Computed values

* Cs3RbHg4 (space group P1): DFT-r2SCAN mean distance from Rb to its 13 nearest neighbours 4.230 Å